Simulation summary

## amorphous InGaZnO4 with a low mass density of 4.75 g cm⁻³, O atom (bonded to 2 Ga and 1 Zn; 2.87 Å from the defect) at an O vacancy holding one H (charge -1; as H on metal; the missing O was bonded to 2 In and 1 Ga; nearest metals Ga at 1.6 Å, In at 2.3 Å, Ga at 3.3 Å, In at 3.6 Å and In at 3.7 Å)
LAK on r2SCAN geometries results
remark: such values missed their lab check; a learned potential made the glass; metals trap two of the electrons, and in HSE06 such forms are almost never as stable as charge +1
¹⁷O quadrupolar coupling constant C_Q: 4.80 MHz

## amorphous SiO2 with 4.1 OH per nm², band of the umbrella of SiH3 bonded to O (one mode per cell) at the reacting site after the step O-H* + SiH3(NiPr2) → O-SiH3* + HNiPr2, 1.5 nm² cell
r2SCAN+rVV10 results
remark: not checked against measurements; one small patch, and a learned potential made the glass; the product may have lower forms
out-of-plane IR intensity per cell: 5.5 km/mol